Q: What does r2SCAN give for Si [P2221]?
A: The minimum Si–Si interatomic distance is 2.32 angstrom.

Task: estimate the r2SCAN result for orthorhombic Y4GaSi3 [#25].
Answer: minimum Si–Si interatomic distance 2.51 angstrom, distance between the nearest gallium and silicon atoms 2.52 angstrom, distance between the nearest yttrium and gallium atoms 2.98 angstrom and distance between the nearest yttrium and silicon atoms 2.98 angstrom